First-principles data

* GaN, V_Ga-Be_Ga complex, charge -1, spin 3/2, about C1 symmetry, nucleus: Be with 4 N at 1.76 to 1.82 Å, part of the defect, 1.76 Å from the atom with the most spin: r2SCAN on HSE06 geometries isotropic ⁹Be HFCC a_iso 1.71 MHz, axial hyperfine constant (A∥ − a_iso)/2 of the ⁹Be nucleus -0.37 MHz, ⁹Be quadrupole coupling constant -0.15 MHz, net unpaired spin inside the atomic Voronoi polyhedron -0.006 electrons